When Al(N(CH₃)₂)I* → AlI* + N(CH₃)₂* on the Al-terminated D0_23-ZrAl₃(110) surface is calculated with harmonic transition-state theory on r2SCAN+rVV10//rev-vdW-DF2 (remark: the same calculation in rev-vdW-DF2 missed its lab check on barriers), the log10 of the forward rate constant in s⁻¹ at 200 °C is 3.0, the log10 of the forward rate constant in s⁻¹ at 300 °C is 4.8, the log10 of the forward rate constant in s⁻¹ at 400 °C is 6.1 and the base-10 logarithm of the per-site reverse rate constant in s⁻¹ at 300 °C and unit coverages is 5.6.